Calculated properties

At the r²SCAN level, neutral Sc_{Pd} (next to 3 In and 6 Sc) in In4Pd2Sc3 (P-6) (supercell size: 27 atoms) shows a mean outward relaxation of the nearest neighbours around the defect of 0.121 angstrom and a largest displacement of a host atom of 0.315 angstrom. According to HSE06, a neutral Br-on-Au antisite in Cs4AuBr3 (Cmmm) (32-atom cell) has a mean outward relaxation of the nearest neighbours around the defect of -0.028 angstrom and a largest displacement of a host atom of 0.030 angstrom. According to r²SCAN, neutral v_{F} (site 1 of 2) in F4H4O2RbV (C2/c) (supercell size: 24 atoms) has a mean outward relaxation of the nearest neighbours around the defect of 0.045 angstrom and a largest displacement of a host atom of 1.164 angstrom. According to r²SCAN, neutral Sc_{Y} in Al3Cu2NiScY2 (Amm2) (supercell size: 36 atoms) has a mean outward relaxation of the nearest neighbours around the defect of -0.071 angstrom and a largest displacement of a host atom of 0.116 angstrom. At the r²SCAN level, neutral Mn_{Au} (site 3 of 5) in Ag3Au12Mn (P4/mmm) (supercell size: 32 atoms) shows a mean outward relaxation of the nearest neighbours around the defect of -0.025 angstrom and a largest displacement of a host atom of 0.046 angstrom. At the r²SCAN level, a neutral Sc-on-Al antisite (6-fold site) in Sc3NiAl5 (P31m) (27-atom cell) shows a mean outward relaxation of the nearest neighbours around the defect of 0.059 angstrom and a largest displacement of a host atom of 0.074 angstrom. At the r²SCAN level, a neutral Ge vacancy in GeSi2 (I41/amd) (30-atom cell) shows a mean outward relaxation of the nearest neighbours around the defect of -0.304 angstrom and a largest displacement of a host atom of 0.383 angstrom. At the r2SCAN+D3(BJ) level, neutral V_{S} (site 4 of 8) in Pt2S8Se2Sn3 (P3m1) (supercell size: 60 atoms) shows a mean outward relaxation of the nearest neighbours around the defect of 0.034 angstrom and a largest displacement of a host atom of 0.096 angstrom. According to PBEsol, neutral V_{Sb} (site 4 of 6) in Ga7InSb8 (Pmm2) (supercell size: 32 atoms) has a mean outward relaxation of the nearest neighbours around the defect of -0.563 angstrom and a largest displacement of a host atom of 0.614 angstrom. At the PBEsol level, a neutral Tl vacancy (14-fold site) in Tl3FeCl5 (Fmmm) (36-atom cell) shows a mean outward relaxation of the nearest neighbours around the defect of 0.045 angstrom and a largest displacement of a host atom of 0.341 angstrom. At the r²SCAN level, neutral Ag_{Al} (site 3 of 4) in AgAl7 (P4/mmm) (supercell size: 32 atoms) shows a mean outward relaxation of the nearest neighbours around the defect of 0.009 angstrom and a largest displacement of a host atom of 0.019 angstrom. According to r²SCAN, a neutral Si vacancy (next to 2 Ge and 2 Si) in Ge3Si5 (P-4m2) (32-atom cell) has a mean outward relaxation of the nearest neighbours around the defect of -0.077 angstrom and a largest displacement of a host atom of 0.158 angstrom. According to PBEsol, neutral Au_{Ag} (site 3 of 3) in Ag5AuZn6 (P-1) (supercell size: 24 atoms) (remark: doubtful: a label or description may not fit the structure that was computed) has a mean outward relaxation of the nearest neighbours around the defect of 0.003 angstrom. According to r²SCAN, neutral Ru_{Zr} in NbRu2Zr (P4/mmm) (supercell size: 32 atoms) has a mean outward relaxation of the nearest neighbours around the defect of 0.155 angstrom and a largest displacement of a host atom of 0.292 angstrom. According to r²SCAN, neutral V_{Ba} in Ba2FeLaO6 (Fm-3m) (supercell size: 30 atoms) (remark: not the ground state) has a mean outward relaxation of the nearest neighbours around the defect of 0.077 angstrom and a largest displacement of a host atom of 0.132 angstrom. At the r²SCAN level, neutral V_{Al} (site 2 of 2) in Ag6Al6La (C2/m) (supercell size: 26 atoms) shows a mean outward relaxation of the nearest neighbours around the defect of -0.055 angstrom and a largest displacement of a host atom of 0.166 angstrom.